First-principles data

Au7Pt5Ba (#44) / r²SCAN / states at Fermi level with spin-orbit coupling 0.49 per eV per atom
GaAu2Sb (#160) / r²SCAN / states at Fermi level with spin-orbit coupling 0.35 per eV per atom